Task: estimate the PET-OMAD-S (machine-learned potential) result for Li2V2Se3S [P3m1].
Answer: formation energy -1.05 eV per atom

Task: estimate the MS2 result for Ga3AlPAs3 [P3m1] (remark: doubtful: it includes the strain energy of another functional's geometry).
Answer: formation energy -0.41 eV per atom

Task: estimate the SG4 result for triclinic AlSeCl7 [No. 1] (remark: doubtful: it includes the strain energy of another functional's geometry).
Answer: formation energy -0.84 eV per atom

Task: estimate the DFT-PBEsol result for InCdCrBr6 [P312].
Answer: formation energy -0.87 eV per atom

Task: estimate the r²SCAN+rVV10 result for rhombohedral trinickel tetraselenide (Ni3Se4) [No. 166].
Answer: formation energy -0.28 eV per atom

Q: What does WC give for ZrTiCo2 [Fm-3m] (remark: doubtful: it includes the strain energy of another functional's geometry)?
A: The formation energy is -0.32 eV per atom.

Q: What does TM give for orthorhombic BiInAgCo [No. 31] (remark: doubtful: it includes the strain energy of another functional's geometry)?
A: The formation energy is 0.21 eV per atom.

Task: estimate the DFT-PBEsol result for tetragonal HfLu2N2S2 [No. 139].
Answer: formation energy -1.73 eV per atom

Q: What does rSCAN give for V6Ga2C [P4/mmm] (remark: doubtful: it includes the strain energy of another functional's geometry)?
A: The formation energy is -0.36 eV per atom.

Q: What does PET-OMat-S (machine-learned potential) give for rhombohedral RhRbS2 [No. 166]?
A: The formation energy is -0.72 eV per atom.

Task: estimate the PET-OMat-S (machine-learned potential) result for orthorhombic Co2MnCrZr2 [No. 63].
Answer: formation energy -0.24 eV per atom

Task: estimate the WC result for tetragonal Pt2MnZr [No. 123].
Answer: formation energy -0.74 eV per atom

Task: estimate the r²SCAN-L result for monoclinic MgSe2 [No. 15] (remark: doubtful).
Answer: formation energy -0.82 eV per atom

Task: estimate the DFT-HSE06 result for trigonal In5Au3Ni3Pd [No. 156].
Answer: formation energy -0.15 eV per atom

Q: What does DFT-r2SCAN give for monoclinic Bi2AgF8 [No. 12] (remark: doubtful: it includes the strain energy of another functional's geometry)?
A: The formation energy is -2.22 eV per atom.

Q: What does rMS-RPBEl give for trigonal Sn2NiPd2Au [No. 156]?
A: The formation energy is -0.34 eV per atom.

Q: What does MS-PBEl give for NbSn2S6 [C2/m] (remark: doubtful: it includes the strain energy of another functional's geometry)?
A: The formation energy is -0.48 eV per atom.

Q: What does DFT-PBEsol give for trigonal Sn5Ge10Pb [No. 156]?
A: The formation energy is 0.10 eV per atom.

Q: What does MACE-MPA-0 (machine-learned potential) give for orthorhombic AgPd4Mo [No. 47]?
A: The formation energy is -0.06 eV per atom.

Q: What does DFT-HSE06 give for hexagonal RuHfGe [No. 187]?
A: The formation energy is -0.69 eV per atom.

Q: What does DFT-HSE06 give for hexagonal ZnCuAs [No. 186] (remark: doubtful: it includes the strain energy of another functional's geometry)?
A: The formation energy is -0.16 eV per atom.

Q: What does TPSS give for WPt3 [Pm-3n] (remark: doubtful: it includes the strain energy of another functional's geometry)?
A: The formation energy is -0.10 eV per atom.

Task: estimate the DFT-r2SCAN result for tetragonal Ag5ZrSc4 [No. 123].
Answer: formation energy -0.21 eV per atom

Task: estimate the DFT (LDA) result for tetragonal Au2KP [No. 122] (remark: doubtful: it includes the strain energy of another functional's geometry).
Answer: formation energy -0.28 eV per atom